First-principles data

At the HSE06 level, the In(Ga)–Mn(Ga) pair in wurtzite gallium mononitride (P63mc) (charge -1, spin 5/2, about Cs symmetry, nucleus: Mn with 4 N at 2.06 to 2.07 Å, part of the defect and with the most spin) (remark: transition-metal guests' couplings missed their lab check; the orbital term is left out, and may be large) shows an isotropic hyperfine constant a of ⁵⁵Mn of -107 MHz and a ⁵⁵Mn anisotropic hyperfine coupling b (A∥ = a + 2b) of 0.19 MHz.